Computed values

GaSnBi (space group I4mm), (100) biaxial strain, ε = +1% | hybrid DFT (HSE06) | calculated E_gap: 0.0 eV
Hf2Ti2C3 (space group C2/m) | SOGGA | calculated E_gap: 0.0 eV
WPd4 (space group I4/m) | r2SCAN-L | calculated E_gap: 0.0 eV
VScO3 (space group P63/mmc) | DFT (r2SCAN) | calculated E_gap: 0.6 eV
TiCoIrAl (space group P4222) | DFT (LDA) | calculated E_gap: 0.0 eV
Ba2SnTiO6 (space group Fm-3m) | DFT (PBEsol) | calculated E_gap: 3.0 eV
Ba2Pd6GaAs (space group R-3m) | MS-B86bl | calculated E_gap: 0.0 eV
RbTaH6 (space group Pmmm), at 2.5 GPa | rVV10 | calculated E_gap: 0.0 eV
1T-NbS2 (space group P-3m1) | vdW-DF | calculated E_gap: 0.0 eV; vs measured: NbS2 (phase not stated): band gap = 0 eV (a metal, no gap)
C14H8Se2 (space group P21/c) | HLE17 | calculated E_gap: 2.6 eV
CuAlSiO4 (space group I-4) | DFT (r2SCAN) | calculated E_gap: 1.2 eV
Ba3Ga2O6 (space group I4/mmm), at p = 20 GPa | DFT (r2SCAN) | calculated E_gap: 1.9 eV
ReSnTeS2Se (space group Cm), +3% biaxial strain parallel to (010), zero out-of-plane strain | hybrid DFT (HSE06) | calculated E_gap: 0.0 eV
Ru2Co3Si10 (space group R-3m) | DFT (r2SCAN) | calculated E_gap: 0.0 eV
SrPb2SnTe4 (space group P4/mmm) | DFT (r2SCAN) | calculated E_gap: 0.9 eV
CaK2Se2 (space group P-3m1), (10-10) biaxial strain, ε = +1.6% | hybrid DFT (HSE06) | calculated E_gap: 2.8 eV